Simulation summary

| crystal | symmetry | method | result |
|---|---|---|---|
| LaScNi2 | Amm2 | r2SCAN | g(EF) 0.68 per eV per atom |
| CaAg2In | Fm-3m | r2SCAN | ⟨q_Bader⟩(Ca) 1.36 e; ⟨q_Bader⟩(Ag) -0.64 e; ⟨q_Bader⟩(In) -0.09 e |
| Sr2MgPt4Ge3 | P-4m2 | r2SCAN | N_4d(EF) of Sr in states/(eV·Sr atom) 0.50; N_5d(EF) of Pt in states/(eV·Pt atom) 0.38; N_4s(EF) of Ge in states/(eV·Ge atom) 0.048; N_4p(EF) of Ge in states/(eV·Ge atom) 0.65 |
| Ba3As4 | Fdd2 | r2SCAN+rVV10 | ⟨q_Bader⟩(Ba) 1.32 e; ⟨q_Bader⟩(As) -0.99 e |
| Fe3Pd4Au | Pmma | r2SCAN | bulk resistivity times mean free path along the axis where the product is largest 16.8 ×10⁻¹⁶ Ω m²; charge-current spin polarization Pj 74 % |
| Na2CeCu2Te4 | C2/m | r2SCAN+rVV10 | single-crystal elastic constant C46 3.4 GPa |
| Ti6Rh2Al | C2/m | r2SCAN | shear modulus 61.1 GPa; elastic modulus 160 GPa; Poisson ratio (ν) 0.31; calculated density 6.11 g/cm^3; B 139 GPa; AU 0.40 |
| HgCdZnF6 | P-31c | r2SCAN | EFG Vzz (Cd) 3.29 ×10²¹ V/m²; ηQ(Cd) 0.00; EFG Vzz (Zn) 1.09 ×10²¹ V/m²; ηQ(Zn) 0.00; absolute value of eQV_zz/h at the zinc nucleus 3.22 MHz; highest zero-field quadrupole resonance frequency of the Zn nuclei 0.965 MHz |
| RhGaAl | I4mm | r2SCAN | luminous transmittance of a 10 nm thick film 29 %; width of the photon-energy range with hyperbolic dispersion 0.00 eV; average interband ε₂ between 800 and 2500 nm 3.6 |
| Na2LiAgI4 | Pmn21 | r2SCAN+rVV10 | energy above hull (E_hull) 71 meV/atom; cohesive energy of the solid 2.68 eV atom⁻¹; calculated density 3.66 g/cm^3; SOC-corrected formation energy -1.059 eV atom⁻¹ |
| Y2AgZn4Al3 | P-4m2 | r2SCAN | EFG Vzz (Y) 3.82 ×10²¹ V/m²; ηQ(Y) 0.28; EFG Vzz (Ag) -1.60 ×10²¹ V/m²; ηQ(Ag) 0.00 |
| Tl3U2VSe6 | C2/m | r2SCAN+rVV10 | absolute difference between majority- and minority-spin VBM energies 0.99 eV; width of the fully spin-polarized energy window above the CBM 0.49 eV |
| Sr2Ag2NpS5 | C2/m | r2SCAN | formation energy -1.6 eV atom⁻¹ |
| C9H11N3O2 | P-1 | r2SCAN+rVV10 | effective mass of electrons at an angle of 28° to the normal of the (100) plane 8.2 m_e; electron effective mass at 12° from [110] 18 m_e |
| ZrMnRh2 | Fm-3m | r2SCAN | N_4d(EF) of Zr in states/(eV·Zr atom) 0.39; N_3d(EF) of Mn in states/(eV·Mn atom) 0.090; N_4d(EF) of Rh in states/(eV·Rh atom) 0.22 |
| Dy2SiO4Se | Pbcm | r2SCAN | CBM effective mass 1.50 m_e |